Simulation summary

Q: What does r²SCAN (on a learned potential's structures, which DFT didn't relax again where its forces were small, with any size correction from that potential's own relaxations) give for HfTaO3N (No. 14) (ion: Cu, by: interstitial, directions: 1)?
A: The copper interstitial migration energy along the most favorable pathway is 2.04 eV.

Q: What does r²SCAN (on a learned potential's structures, which DFT didn't relax again where its forces were small, with any size correction from that potential's own relaxations) give for RaTcO3 (No. 194) (ion: Cu, by: interstitial, directions: 1) (remark: here with no correction for the supercell's size)?
A: The copper interstitial migration energy along the most favorable pathway is 2.80 eV.